Calculated properties

At the DFT (PBEsol) level, magnesium ruthenium oxide (Mg2Ru3O8) [C2/m, #12] shows a calculated band-gap energy of 0.00 eV.

At the PBEsol+DMFT level, Co3Si [P63/mmc] (+1% uniaxial strain along [0001]) shows a calculated band-gap energy of 0.00 eV. Measurements on unstrained Co3Si (phase not stated) find a band gap of 0 eV (metallic, no gap).

At the DFT (PBEsol) level, a sheet of BiSbTe3 shows a calculated band-gap energy of 0.76 eV.

At the r²SCAN0 level, Ga5InP4Sb2 [P3m1] shows a calculated band-gap energy of 1.08 eV.

At the SCAN level, magnesium zirconium sulfide (MgZrS2) [P63/mmc, #194] (in the unit cell of MgZrSe2) shows a calculated band-gap energy of 0.53 eV.

At the hybrid DFT (HSE06) level, TiCr2Pd9 [P4/mmm] shows a calculated band-gap energy of 0.00 eV.

According to DFT (r2SCAN), YCdAl4 [F-43m] has a calculated band-gap energy of 0.00 eV.

According to DFT (r2SCAN), Cd2SnGeSb4 [Ama2] has a calculated band-gap energy of 0.00 eV.

According to HISS+SOC, platinum tungsten selenide (PtWSe4) [C2/m, #12] has a calculated band-gap energy of 0.00 eV.

According to evGW0@r²SCAN, KSbI4 [C2/m, #12] ((100) plane strained biaxially by +1.5%) (remark: doubtful: the k-points may have missed a band edge, or a crossing of bands) has a calculated band-gap energy of 2.82 eV.

According to HISS, UAl2 [Fd-3m] has a calculated band-gap energy of 0.00 eV. When it is measured, the band gap is 0 eV (a metal, no gap).

According to PBEsol+D3(BJ), Cu2CdSiTe4 [Ama2] has a calculated band-gap energy of 0.36 eV.

At the SCAN level, cesium rubidium lead antimonide (CsRb3Pb2Sb4) [Amm2, #38] shows a calculated band-gap energy of 0.00 eV.

At the hybrid DFT (HSE06) level, CsNa2SbSe4 [I-42m, #121] shows a calculated band-gap energy of 2.73 eV.

At the vdW-DF-cx level, Pb3CdS2Se2 [R3m] shows a calculated band-gap energy of 0.59 eV.

According to hybrid DFT (HSE06), CaIrO3-type magnesium metasilicate has a calculated band-gap energy of 7.10 eV. Experimentally, MgSiO3 (enstatite, Pbca) has a band gap of 8.8 eV (300 K, normal-incidence specular reflectance).